Computed values

Formula	Symmetry	Functional	Remark	Pugh ratio (K/G)	Longitudinal wave velocity [km s⁻¹]	Transverse elastic wave velocity vt [km s⁻¹]	vm [km s⁻¹]	Debye temperature θD [K]	Glass limit of κ_lat [W m⁻¹ K⁻¹]
SrAg2PdF6	P21/c	r²SCAN	-	3.53	3.46	1.57	1.77	212	0.59
V4InSnC2	#187	r²SCAN	metallic, and in good metals electrons carry most of the heat	1.55	6.17	3.63	4.02	505	1.3
Co3Ni2Ir3	#12	r²SCAN	metallic, and in good metals electrons carry most of the heat	1.98	5.01	2.75	3.07	396	1.1
Ca2ZnBi2	#36	r²SCAN+rVV10	-	1.66	3.20	1.85	2.06	199	0.41
VNi2Al5	#139	r²SCAN	metallic, and in good metals electrons carry most of the heat	1.61	7.47	4.35	4.83	608	1.6
TiVGeC	#164	r²SCAN	metallic, and in good metals electrons carry most of the heat	1.51	7.52	4.46	4.94	634	1.7
Cu3CrTe3S	#160	r²SCAN	metallic, and in good metals electrons carry most of the heat	2.00	3.18	1.74	1.94	200	0.44
HfV2O6	#12	r²SCAN+U	-	1.87	5.08	2.84	3.16	394	1.1
Sr5SnSi2	#140	r²SCAN	metallic, and in good metals electrons carry most of the heat	1.34	4.22	2.58	2.85	262	0.50
PtZnGe	#216	r²SCAN	metallic, and in good metals electrons carry most of the heat	8.13	3.80	1.24	1.41	162	0.52
La2AgIn8	#123	r²SCAN	metallic, and in good metals electrons carry most of the heat	2.04	3.51	1.91	2.13	213	0.46
BaGeSiS4	#11	r²SCAN+rVV10	-	2.10	3.80	2.05	2.29	232	0.51
La3InB	#221	r²SCAN	metallic, and in good metals electrons carry most of the heat	1.87	3.67	2.05	2.28	217	0.44
NiCuAuIn	#216	r²SCAN	metallic, and in good metals electrons carry most of the heat	5.21	3.91	1.53	1.73	211	0.64
Nb4W3Rh	#47	r²SCAN	metallic, and in good metals electrons carry most of the heat	2.69	5.30	2.64	2.96	346	0.90
K2Ag2ZrSe4	#21	r²SCAN+rVV10	-	2.68	2.96	1.48	1.66	162	0.35